Calculations on a surface Rh atom (bonded to 9 Rh, and to C of the adsorbate; 0.2 Å above the adsorbate-free surface's top heavy atom) beside intact adsorbed acetylacetone (enol) on bare Rh(111) (coverage 1.01 per nm²) with r2SCAN on r2SCAN+rVV10 geometries yield a ground-state partial charge on Rh from Bader analysis of 0.03 e and a net Bader charge of the core-ionized rhodium atom, core-hole charge included of -0.09 e.